Within PBEsol, C in an interstitial position in tetragonal Si2W in No. 139 is found to have an E_bind (single C interstitial) of -4.39 eV, a relaxation volume of one C interstitial of 9.2 Å³ and a change in total magnetization of the cell upon insertion of one C atom of 0.00 μB.
Within HSE06, Be16SnTe32Zn15 in No. 119 is found to have a computed fundamental gap including spin–orbit effects of 1.54 eV, a mass per unit volume of 5.33 g cm⁻³ and an energy above the convex hull of competing phases of 53 meV/atom.